Within r2SCAN meta-GGA, monoclinic AuRhSr2 in P21/m, no. 11 is found to have a unscreened plasma energy of free electrons of 1.92 eV, a least unscreened plasma energy over polarisations of 1.47 eV, a lowest plasmon of 5.79 eV, a sunlight absorbed by an opaque piece of 49 %, a daylight through a 10 nm film of 31 % and a width of hyperbolic range of 0.00 eV. monoclinic AlZn5 in C2/m, no. 12 was studied in r2SCAN meta-GGA, where its unscreened plasma energy of free electrons equals 10.51 eV, its least unscreened plasma energy over polarisations equals 9.68 eV, its lowest plasmon equals 12.87 eV, its plasmonic quality −ε1/ε2 at 633 nm equals 5.0, its sunlight absorbed by an opaque piece equals 10 % and its daylight through a 10 nm film equals 22 %. Within r2SCAN meta-GGA, Sc3Zr3RhTe2 in P-62m is found to have a unscreened plasma energy of free electrons of 2.90 eV, a least unscreened plasma energy over polarisations of 1.76 eV, a lowest plasmon of 16.28 eV, a plasmonic quality −ε1/ε2 at 633 nm of 0.01, a sunlight absorbed by an opaque piece of 45 % and a daylight through a 10 nm film of 31 %. hexagonal In2PdSc6 in P-62m, no. 189 was studied in r2SCAN meta-GGA, where its unscreened plasma energy of free electrons equals 2.86 eV, its least unscreened plasma energy over polarisations equals 1.50 eV, its lowest plasmon equals 12.74 eV, its plasmonic quality −ε1/ε2 at 633 nm equals 0.03, its sunlight absorbed by an opaque piece equals 48 % and its daylight through a 10 nm film equals 34 %. rhombohedral As3La8STe4 in R-3m, no. 166 was studied in r²SCAN+rVV10, where its unscreened plasma energy of free electrons equals 2.97 eV, its least unscreened plasma energy over polarisations equals 2.47 eV, its lowest plasmon equals 1.55 eV, its width of clear window above plasmon equals 0.00 eV, its sunlight absorbed by an opaque piece equals 61 % and its daylight through a 10 nm film equals 67 %. tetragonal CoRu2Zr3 in P4/mmm, no. 123 was studied in r2SCAN meta-GGA, where its unscreened plasma energy of free electrons equals 4.35 eV, its least unscreened plasma energy over polarisations equals 4.13 eV, its lowest plasmon equals 12.98 eV, its sunlight absorbed by an opaque piece equals 46 %, its daylight through a 10 nm film equals 21 % and its width of hyperbolic range equals 0.00 eV. Within r2SCAN meta-GGA, tetragonal Rh2VW in P4/mmm, no. 123 is found to have a unscreened plasma energy of free electrons of 7.20 eV, a lowest plasmon of 10.15 eV, a sunlight absorbed by an opaque piece of 35 %, a daylight through a 10 nm film of 10 %, a width of hyperbolic range of 0.00 eV and a mean interband ε2 from 800 to 2500 nm of 21. Within r2SCAN meta-GGA, tetragonal B2CCu2NY2 in P4mm, no. 99 is found to have a unscreened plasma energy of free electrons of 3.78 eV, a least unscreened plasma energy over polarisations of 2.74 eV, a lowest plasmon of 17.22 eV, a plasmonic quality −ε1/ε2 at 633 nm of 0.66, a sunlight absorbed by an opaque piece of 46 % and a daylight through a 10 nm film of 46 %. monoclinic Mo2Pt6Rh in C2/m, no. 12 was studied in r2SCAN meta-GGA, where its unscreened plasma energy of free electrons equals 3.54 eV, its least unscreened plasma energy over polarisations equals 2.96 eV, its plasmonic quality −ε1/ε2 at 633 nm equals 0.19, its sunlight absorbed by an opaque piece equals 30 %, its daylight through a 10 nm film equals 8 % and its width of hyperbolic range equals 0.00 eV. Within r2SCAN meta-GGA, Sr3Sn2Ge2 in Immm is found to have a unscreened plasma energy of free electrons of 3.40 eV, a least unscreened plasma energy over polarisations of 1.96 eV, a lowest plasmon of 11.70 eV, a sunlight absorbed by an opaque piece of 55 %, a daylight through a 10 nm film of 38 % and a width of hyperbolic range of 0.00 eV. tetragonal FeO4Sr2 in I4/mmm, no. 139 was studied in r²SCAN+U, where its unscreened plasma energy of free electrons equals 2.44 eV, its least unscreened plasma energy over polarisations equals 0.73 eV, its lowest plasmon equals 1.44 eV, its width of clear window above plasmon equals 0.93 eV, its sunlight absorbed by an opaque piece equals 72 % and its daylight through a 10 nm film equals 74 %. Within r2SCAN meta-GGA, Ni21Zn2B20 in I4/mmm is found to have a unscreened plasma energy of free electrons of 1.97 eV, a least unscreened plasma energy over polarisations of 1.80 eV, a lowest plasmon of 21.97 eV, a sunlight absorbed by an opaque piece of 50 %, a daylight through a 10 nm film of 29 % and a width of hyperbolic range of 0.00 eV. tetragonal CeOsSi in P4/nmm, no. 129 was studied in r2SCAN meta-GGA, where its unscreened plasma energy of free electrons equals 2.23 eV, its least unscreened plasma energy over polarisations equals 1.98 eV, its lowest plasmon equals 16.45 eV, its sunlight absorbed by an opaque piece equals 50 %, its daylight through a 10 nm film equals 33 % and its width of hyperbolic range equals 0.00 eV. AgBi4Te7 in P-3m1 was studied in r²SCAN+rVV10, where its unscreened plasma energy of free electrons equals 1.72 eV, its least unscreened plasma energy over polarisations equals 1.16 eV, its lowest plasmon equals 16.34 eV, its sunlight absorbed by an opaque piece equals 43 %, its daylight through a 10 nm film equals 9 % and its width of hyperbolic range equals 0.00 eV. monoclinic Ca3PdZn in P21/m, no. 11 was studied in r2SCAN meta-GGA, where its unscreened plasma energy of free electrons equals 3.35 eV, its least unscreened plasma energy over polarisations equals 2.71 eV, its lowest plasmon equals 10.02 eV, its plasmonic quality −ε1/ε2 at 633 nm equals 1.1, its sunlight absorbed by an opaque piece equals 32 % and its daylight through a 10 nm film equals 49 %. hexagonal Au2InSr in P63/mmc, no. 194 was studied in r2SCAN meta-GGA, where its unscreened plasma energy of free electrons equals 5.85 eV, its least unscreened plasma energy over polarisations equals 3.99 eV, its lowest plasmon equals 8.90 eV, its plasmonic quality −ε1/ε2 at 633 nm equals 1.3, its sunlight absorbed by an opaque piece equals 31 % and its daylight through a 10 nm film equals 49 %. Within r2SCAN meta-GGA, orthorhombic Ca3Sn3Zn8 in Immm, no. 71 is found to have a unscreened plasma energy of free electrons of 4.66 eV, a least unscreened plasma energy over polarisations of 3.41 eV, a lowest plasmon of 12.68 eV, a plasmonic quality −ε1/ε2 at 633 nm of 0.44, a sunlight absorbed by an opaque piece of 31 % and a daylight through a 10 nm film of 20 %. Within r2SCAN meta-GGA, Ca2Au7Al12 in P-3 is found to have a unscreened plasma energy of free electrons of 4.54 eV, a least unscreened plasma energy over polarisations of 4.23 eV, a lowest plasmon of 14.35 eV, a plasmonic quality −ε1/ε2 at 633 nm of 0.41, a sunlight absorbed by an opaque piece of 34 % and a daylight through a 10 nm film of 24 %. Within r2SCAN meta-GGA, orthorhombic CoNi3 in Pmm2, no. 25 is found to have a unscreened plasma energy of free electrons of 6.69 eV, a least unscreened plasma energy over polarisations of 6.46 eV, a plasmonic quality −ε1/ε2 at 633 nm of 0.59, a sunlight absorbed by an opaque piece of 27 %, a daylight through a 10 nm film of 16 % and a width of hyperbolic range of 0.00 eV. Within r2SCAN meta-GGA, monoclinic GePd5 in C2/m, no. 12 is found to have a unscreened plasma energy of free electrons of 3.63 eV, a least unscreened plasma energy over polarisations of 3.41 eV, a plasmonic quality −ε1/ε2 at 633 nm of 0.52, a sunlight absorbed by an opaque piece of 34 %, a daylight through a 10 nm film of 24 % and a width of hyperbolic range of 0.00 eV. LaScCu3 in Cmcm was studied in r2SCAN meta-GGA, where its unscreened plasma energy of free electrons equals 3.77 eV, its least unscreened plasma energy over polarisations equals 3.05 eV, its lowest plasmon equals 12.26 eV, its plasmonic quality −ε1/ε2 at 633 nm equals 1.1, its sunlight absorbed by an opaque piece equals 33 % and its daylight through a 10 nm film equals 45 %. orthorhombic BBeMoW in Amm2, no. 38 was studied in r2SCAN meta-GGA, where its unscreened plasma energy of free electrons equals 5.71 eV, its least unscreened plasma energy over polarisations equals 4.90 eV, its sunlight absorbed by an opaque piece equals 42 %, its daylight through a 10 nm film equals 25 %, its width of hyperbolic range equals 0.00 eV and its mean interband ε2 from 800 to 2500 nm equals 31. Within r2SCAN meta-GGA, orthorhombic AlAu4La in Cmmm, no. 65 is found to have a unscreened plasma energy of free electrons of 5.62 eV, a least unscreened plasma energy over polarisations of 4.83 eV, a lowest plasmon of 10.80 eV, a plasmonic quality −ε1/ε2 at 633 nm of 0.91, a sunlight absorbed by an opaque piece of 33 % and a daylight through a 10 nm film of 43 %. orthorhombic K2PdSe4V in Fddd, no. 70 was studied in r²SCAN+rVV10, where its unscreened plasma energy of free electrons equals 1.42 eV, its least unscreened plasma energy over polarisations equals 1.14 eV, its lowest plasmon equals 0.72 eV, its width of clear window above plasmon equals 0.00 eV, its sunlight absorbed by an opaque piece equals 73 % and its daylight through a 10 nm film equals 51 %.